Calculated properties

| formula | space group | system | functional | result |
|---|---|---|---|---|
| tetragonal NiPtFe₂ | P4/mmm | superlattice, 1/1 stacking | PW91 | DOS within ~0.4 eV of E_F 0.772 states/eV per atom; electron spin polarization in an energy window around E_F -52.96 %; largest atomic spin magnetic moment 2.908 μB |
| tetragonal Mg₂CdP₂ | P4̄m2 | - | GGA-PBEsol | DOS within ~0.4 eV of E_F 0.112 states/eV per atom |